Computed values

Calculations on the In0.375Ga0.625As0.875Sb0.125/Al0.6875Ga0.3125As0.5Sb0.5 heterojunction, pseudomorphic on InP(001) with HSE06 with spin–orbit coupling yield a conduction band offset of the second layer with respect to the first layer of 0.975 eV, a valence band offset of the first layer with respect to the second layer of 0.0851 eV, a computed band gap Eg of the first layer of 0.502 eV and a computed band gap Eg of the second layer of 1.56 eV. With HSE06 with spin–orbit coupling, we obtain for In0.125Ga0.875N/Al0.125Ga0.875N on GaN(10−10) a conduction band offset of the second layer with respect to the first layer of 0.421 eV, a computed band gap Eg of the first layer of 2.77 eV and a computed band gap Eg of the second layer of 3.42 eV. Calculations on In0.125Ga0.875As0.625Sb0.375/Al0.5Ga0.5As0.3125Sb0.6875 on InP(001) with HSE06 with spin–orbit coupling yield a conduction band offset of the second layer with respect to the first layer of 0.678 eV, a valence band offset of the first layer with respect to the second layer of -0.0151 eV, a computed band gap Eg of the first layer of 0.596 eV and a computed band gap Eg of the second layer of 1.26 eV. Calculations on the In0.5625Al0.3125Ga0.125As/InxAl1−xP (x = 0.75) heterojunction, pseudomorphic on InP(001) with HSE06 with spin–orbit coupling yield a conduction band offset of the second layer with respect to the first layer of 0.351 eV, a valence band offset of the first layer with respect to the second layer of 0.339 eV, a computed band gap Eg of the first layer of 1.07 eV and a computed band gap Eg of the second layer of 1.76 eV. Calculations on GaAs0.1875P0.25Sb0.5625/AlP on GaAs(001) with HSE06 with spin–orbit coupling yield a conduction band offset of the second layer with respect to the first layer of -0.642 eV, a valence band offset of the first layer with respect to the second layer of 1.55 eV, a computed band gap Eg of the first layer of 0.977 eV and a computed band gap Eg of the second layer of 1.89 eV. Calculations on the ZnS1−xTex (x = 0.5)/Zn0.9375Mg0.0625S0.3125Se0.6875 heterojunction, pseudomorphic on GaAs(001) with HSE06 with spin–orbit coupling yield a conduction band offset of the second layer with respect to the first layer of -0.344 eV, a valence band offset of the first layer with respect to the second layer of 0.711 eV, a computed band gap Eg of the first layer of 2.15 eV and a computed band gap Eg of the second layer of 2.52 eV. Calculations on the Si1−xGex (x = 0.75)/Si1−xGex (x = 0.40625) heterojunction, pseudomorphic on Si0.5Ge0.5(001) with HSE06 with spin–orbit coupling yield a conduction band offset of the second layer with respect to the first layer of -0.246 eV, a valence band offset of the first layer with respect to the second layer of 0.322 eV, a computed band gap Eg of the first layer of 0.848 eV and a computed band gap Eg of the second layer of 0.924 eV. With HSE06 with spin–orbit coupling, we obtain for the ZnxCd1−xSe (x = 0.6875)/ZnxMg1−xSe (x = 0.5625) heterojunction, pseudomorphic on Zn0.75Cd0.25Se(001) a conduction band offset of the second layer with respect to the first layer of 0.444 eV, a valence band offset of the first layer with respect to the second layer of 0.415 eV, a computed band gap Eg of the first layer of 1.91 eV and a computed band gap Eg of the second layer of 2.77 eV. Calculations on the β-AlxIn1−xGaO3 (x = 0.75)/β-Al1.5In0.25Ga0.25O3 heterojunction, pseudomorphic on β-Al1.25Ga0.75O3(010) with a dielectric-dependent hybrid with spin–orbit coupling yield a conduction band offset of the second layer with respect to the first layer of 0.505 eV, a computed band gap Eg of the first layer of 5.68 eV and a computed band gap Eg of the second layer of 6.44 eV. With HSE06 with spin–orbit coupling, we obtain for In0.5Al0.5As/In0.5625Ga0.4375As on InP(001) a conduction band offset of the second layer with respect to the first layer of -0.533 eV, a valence band offset of the first layer with respect to the second layer of -0.296 eV, a computed band gap Eg of the first layer of 1.43 eV and a computed band gap Eg of the second layer of 0.601 eV. Calculations on the InxGa1−xAs (x = 0.5)/InxAl1−xAs (x = 0.375) heterojunction, pseudomorphic on In0.375Al0.625As(001) with HSE06 with spin–orbit coupling yield a conduction band offset of the second layer with respect to the first layer of 0.668 eV, a valence band offset of the first layer with respect to the second layer of 0.355 eV, a computed band gap Eg of the first layer of 0.703 eV and a computed band gap Eg of the second layer of 1.73 eV. Calculations on the AlxGa1−xN (x = 0.625)/InxAl1−xN (x = 0.0625) heterojunction, pseudomorphic on Al0.625Ga0.375N(0001) with HSE06 with spin–orbit coupling yield a conduction band offset of the second layer with respect to the first layer of 0.200 eV, a computed band gap Eg of the first layer of 4.61 eV and a computed band gap Eg of the second layer of 4.94 eV.